Calculated properties

HSE06 run on Br5 Fr1 Rb4 in Immm, orthorhombic finished: calculated band gap E_g = 5.3 eV
HSE06 run on C15H7FO2 in P-1, triclinic finished: calculated band gap E_g = 2.8 eV
HSE06 run on Fe6OF11 in P1 finished: calculated band gap E_g = 1.8 eV
HSE06 run on Li4SnO4 in Cmcm finished: calculated band gap E_g = 4.5 eV